DFT results

| crystal | space group | case | functional | lowest Γ-point phonon frequency excluding acoustic modes (imaginary reported as negative) [cm^-1] |
|---|---|---|---|---|
| Ta2ZnAl | Amm2 | +2% biaxial strain in the (001) plane | r2SCAN | 73.82 |
| hexagonal Ta2Nb3VN6 | P-6m2 | - | PET-OMat-S (machine-learned potential) | 63.76 |